DFT results

[HSE06 hybrid DFT] monoclinic ZnInSiN3 (Cc): theoretical electronic band gap = 2.9 eV